formula  space group  system  functional  result
ZrSe2  -  two-dimensional structure  PBE  average distance from each atom to its closest neighbor 2.706 angstrom; vertical height h between the lowest and highest atoms 3.167 angstrom; lattice parameter along the a axis 3.800 angstrom; mean bond length between the Zr site and its 6 nearest neighbours 2.706 angstrom
WMoS4  P-6m2  +2% uniaxial strain along [11-20], other dimensions held  PBE+D3(BJ)  average distance from each atom to its closest neighbor 2.401 angstrom; minimum first-shell distance around W 2.405 angstrom; first-shell W bond distance (max.) 2.418 angstrom
W2MoSi6  C222  +2.4% biaxial strain in the (100) plane, other dimensions held  PBEsol  average distance from each atom to its closest neighbor 2.604 angstrom; minimum first-shell distance around Si 2.598 angstrom; first-shell Si bond distance (max.) 2.737 angstrom
GeHf3O8  C2, No. 5  +2.25% shear strain between [001] and [010]  PBEsol  average distance from each atom to its closest neighbor 1.851 angstrom; minimum first-shell distance around O 1.745 angstrom; first-shell O bond distance (max.) 1.943 angstrom
Ti3Nb2Cr3N8  Pm  +3.6% biaxial strain in the (010) plane, other dimensions held  PBEsol  average distance from each atom to its closest neighbor 2.094 angstrom; minimum first-shell distance around Ti 2.048 angstrom; first-shell Ti bond distance (max.) 2.277 angstrom
SnSb2Te4  -  two-dimensional structure, +0.8% biaxial strain in its plane  PBE  average distance from each atom to its closest neighbor 3.087 angstrom; vertical height h between the lowest and highest atoms 11.05 angstrom; minimum first-shell distance around Te 3.022 angstrom; first-shell Te bond distance (max.) 3.215 angstrom
Ni3Si5Sb  P3m1, No. 156  on the lattice of Ni3Si5As  PBEsol  average distance from each atom to its closest neighbor 2.285 angstrom; mean bond length between the Sb site and its 10 nearest neighbours 2.766 angstrom
Pb5S4Se  R-3m, No. 166  +1.6% uniaxial strain along [1-100], other dimensions held  PBE  average distance from each atom to its closest neighbor 3.023 angstrom; minimum first-shell distance around Se 3.097 angstrom; first-shell Se bond distance (max.) 3.112 angstrom
PbSrPI  Pmm2, No. 25  on the lattice of BaPbPI  PBE  average distance from each atom to its closest neighbor 2.938 angstrom; mean bond length between the Sr site and its 4 nearest neighbours 3.113 angstrom
Ga6SbBi5  Pmm2  +2.4% uniaxial strain along [100], other dimensions held  r2SCAN  average distance from each atom to its closest neighbor 2.738 angstrom; minimum first-shell distance around Bi 2.756 angstrom; first-shell Bi bond distance (max.) 2.775 angstrom
Re2S3Se  -  sheet  LDA  average distance from each atom to its closest neighbor 2.396 angstrom; vertical height h between the lowest and highest atoms 3.411 angstrom; lattice parameter along the a axis 3.015 angstrom; b-axis lattice constant 5.674 angstrom; mean bond length between the Re site and its 6 nearest neighbours 2.426 angstrom
Sn3SiGe4  Cm, No. 8  -2.25% uniaxial strain along [010], other dimensions held  PBEsol  average distance from each atom to its closest neighbor 2.510 angstrom; minimum first-shell distance around Ge 2.462 angstrom; first-shell Ge bond distance (max.) 2.637 angstrom
AlFeBi2O6  R3, No. 146  +4.5% shear strain between [1-100] and [0001]  PBEsol  average distance from each atom to its closest neighbor 1.984 angstrom; minimum first-shell distance around Fe 1.935 angstrom; first-shell Fe bond distance (max.) 2.241 angstrom
ReSSe  -  two-dimensional structure  PBEsol  average distance from each atom to its closest neighbor 2.434 angstrom; vertical height h between the lowest and highest atoms 3.443 angstrom; lattice parameter along the a axis 3.071 angstrom; mean bond length between the Re site and its 6 nearest neighbours 2.474 angstrom
SnSSe  -  two-dimensional structure, +2.4% uniaxial strain along a shortest lattice vector  r2SCAN  average distance from each atom to its closest neighbor 2.613 angstrom; vertical height h between the lowest and highest atoms 3.014 angstrom; minimum first-shell distance around S 2.581 angstrom; first-shell S bond distance (max.) 2.629 angstrom; transverse in-plane strain ε_trans -0.623 %
Na3V6N11  P4bm  +3.6% biaxial strain in the (100) plane, other dimensions held  r2SCAN  average distance from each atom to its closest neighbor 1.916 angstrom; minimum first-shell distance around N 1.764 angstrom; first-shell N bond distance (max.) 1.897 angstrom